Calculations on the (112) surface of NdNi2As2 [P4/nmm] with r2SCAN (remark: on (112), nearest to Ni) yield a CH4 dissociated-state energy with the fragments next to each other (r2SCAN meta-GGA) of 0.50 eV.
With r2SCAN, we obtain for the (001) surface of ThRu2P2 [I4/mmm] (remark: on the Th side of (001), nearest to Th) a CH4 dissociated-state energy with the fragments next to each other (r2SCAN meta-GGA) of -1.10 eV.
Calculations on the (010) surface plane of orthorhombic PtY [Cmcm] with r2SCAN (remark: on (010), nearest to Pt and Y) yield a CH4 dissociated-state energy with the fragments next to each other (r2SCAN meta-GGA) of -0.15 eV.
With r2SCAN, we obtain for the (011) surface plane of orthorhombic Cu2La3Ni2Zn4 [Immm] (remark: on (011), nearest to Cu and Ni) a CH4 dissociated-state energy with the fragments next to each other (r2SCAN meta-GGA) of -0.28 eV.